DFT results

| Compound | Case | Theory | Remark | Result |
|---|---|---|---|---|
| C₃≡Si• centre near the nitrided SiO₂/4H-SiC interfaces on the polar faces | 0.7 Å into the 4H-SiC from interface 1, the Si face, (0001), of 4H-SiC against nitrided SiO2, total charge 0, reaction: Si-H + H′2 → Si-H′ + HH′ | r2SCAN+rVV10 | one path at one site in one model; the same calculation in HSE06 missed its lab check | E(initial) w.r.t. isolated passivated site (q = 0) + gas-phase H₂ 0.18 eV; transition-state energy relative to the isolated neutral passivated site and gas-phase H₂ 2.61 eV; final-state energy EFS measured from the neutral passivated site and gas-phase H₂ at infinite separation 0.18 eV |
| O dangling bond (backed by one Ge) near the interface of GeO2 on Ge(001) | 5.0 Å into the amorphous GeO2 from interface 2, total charge 0, reaction: O-H + H′2 → O-H′ + HH′ | RPBE | one path at one site in one model; not checked against measurements | E(initial) w.r.t. isolated passivated site (q = 0) + gas-phase H₂ 0.08 eV; transition-state energy relative to the isolated neutral passivated site and gas-phase H₂ 2.82 eV; final-state energy EFS measured from the neutral passivated site and gas-phase H₂ at infinite separation 0.08 eV |
| two-Si-backed N dangling-bond trap near Si₃N₄ on polar-face GaN | 4.8 Å into the amorphous Si3N4 from interface 2, the N face, (000-1), of GaN against Si3N4, total charge 0, reaction: N-H + H′2 → N-H′ + HH′ | HISS | one path at one site in one model; not checked against measurements | E(initial) w.r.t. isolated passivated site (q = 0) + gas-phase H₂ 0.57 eV; final-state energy EFS measured from the neutral passivated site and gas-phase H₂ at infinite separation 0.57 eV |
| a Ga dangling bond (backed by three N) near the interface of Si3N4 on the polar faces of Al0.25Ga0.75N | 0.6 Å into the Al0.25Ga0.75N from interface 1, the metal face, (0001), of Al0.25Ga0.75N against Si3N4, total charge 0, reaction: Ga-H + H′2 → Ga-H′ + HH′ | hybrid DFT (HSE06) | one path at one site in one model; the bonds that change differ from those named; not checked against measurements | E(initial) w.r.t. isolated passivated site (q = 0) + gas-phase H₂ 0.85 eV; transition-state energy relative to the isolated neutral passivated site and gas-phase H₂ 1.77 eV; final-state energy EFS measured from the neutral passivated site and gas-phase H₂ at infinite separation 0.85 eV |
| Si2N• center near the Si₃N₄/Si(001) interface | 1.6 Å into the amorphous Si3N4 from interface 1, total charge 0, reaction: N-H + H′2 → N-H′ + HH′ | RPBE | one path at one site in one model; not checked against measurements | E(initial) w.r.t. isolated passivated site (q = 0) + gas-phase H₂ 0.98 eV; final-state energy EFS measured from the neutral passivated site and gas-phase H₂ at infinite separation 0.98 eV |
| Si2N• center near the Si₂N₂O/Si(001) interface | 4.6 Å into the amorphous Si2N2O from interface 1, total charge 0, reaction: N-H + H′2 → N-H′ + HH′ | hybrid DFT (HSE06) | one path at one site in one model; not checked against measurements | E(initial) w.r.t. isolated passivated site (q = 0) + gas-phase H₂ 0.57 eV; transition-state energy relative to the isolated neutral passivated site and gas-phase H₂ 2.26 eV; final-state energy EFS measured from the neutral passivated site and gas-phase H₂ at infinite separation 0.57 eV |
| Si dangling bond backed by two O and one Si near the SiO₂/Si(110) interface | 1.4 Å into the amorphous SiO2 from interface 1, total charge 0, reaction: Si-H + H′2 → Si-H′ + HH′ | r2SCAN+rVV10 | one path at one site in one model; the same calculation in HSE06 missed its lab check | E(initial) w.r.t. isolated passivated site (q = 0) + gas-phase H₂ 0.37 eV; transition-state energy relative to the isolated neutral passivated site and gas-phase H₂ 2.30 eV; final-state energy EFS measured from the neutral passivated site and gas-phase H₂ at infinite separation -0.06 eV |
| silicon dangling bond with two N neighbors and one O neighbor, near the interface between Si(001) and Si₄O₅N₂ | 4.1 Å into the amorphous Si4O5N2 from interface 1, total charge 0, reaction: Si-H + H′2 → Si-H′ + HH′ | RPBE | one path at one site in one model; not checked against measurements | E(initial) w.r.t. isolated passivated site (q = 0) + gas-phase H₂ 0.37 eV; transition-state energy relative to the isolated neutral passivated site and gas-phase H₂ 2.24 eV; final-state energy EFS measured from the neutral passivated site and gas-phase H₂ at infinite separation -0.85 eV |